Simulation summary

Calculations on V2Cu2AlIn in P4mm (1 + 1 superlattice) with OFR2 yield a density of states within about 0.4 eV of the Fermi level of 0.571 states/eV per atom. With PBEsol+DMFT, we obtain for Li2MnBr4 in Cmmm a largest lasting moment of a d shell in the paramagnet of 4.858 μB and a largest instantaneous moment of a d shell of 4.872 μB. Calculations on CrTi2HfC4 in Cm with r²SCAN yield a density of states within about 0.4 eV of the Fermi level of 0.287 states/eV per atom, a spin polarisation near the Fermi level of 50.40 % and a largest spin moment on one atom of 1.949 μB. Calculations on Ga2VPO8 in P-4 (SL with (m, n) = (2, 2)) with MS0 (remark: doubtful: it includes the strain energy of another functional's geometry) yield an energy of formation of -2.26 eV per atom. Calculations on PdRu in P-6m2 (1 + 1 superlattice) with optB88-vdW yield a computed band gap of 0.00 eV. Calculations on lautite (CuAsS) with HSE (remark: doubtful) yield a computed band gap of 0.62 eV. Calculations on TaTiRu2 in Pccm (SL with (m, n) = (2, 2)) with r²SCAN yield an energy of formation of -0.28 eV per atom. With GGA-PBEsol, we obtain for ordered HgSe0.5S0.5 in P-4m2 (SL with (m, n) = (2, 2)) a density of 7.809 g/cm³, a mean distance to the nearest neighbour of 2.595 Å, a lattice constant a of 4.256 Å, a lattice constant c of 12.02 Å, a mean distance from Se to its 4 nearest neighbours of 2.651 Å and a mean distance from S to its 4 nearest neighbours of 2.561 Å. With GGA-PBEsol, we obtain for Al2Ga2Se3STe2 in Cm (SL with (m, n) = (1, 1)) an energy of formation of -0.61 eV per atom. Calculations on Ba2SrMgSe4 in P2/m with r²SCAN yield a computed band gap of 2.27 eV. Calculations on ordered Si0.5Ge0.5S2 in I-4 (SL with (m, n) = (1, 1)) with HSE yield a mean electron mass of 1.06 electron masses. With r2SCAN0, we obtain for Mg2Ag2AsP in P4mm (SL with (m, n) = (1, 1)) a volume of 18.1 Å³ per atom.